DFT results

Task: estimate the DFT (r2SCAN) result for Au (Im-3m, no. 229).
Answer: density of states within about 0.4 eV of the Fermi level 0.269 states/eV per atom

Q: What does r2SCAN+rVV10+SOC give for a neutral N vacancy (site 1 of 3) in Hf₅TiC₃N₃ (P3m1, no. 156) (36-atom cell)?
A: The density of states within about 0.4 eV of the Fermi level is 0.252 states/eV per atom.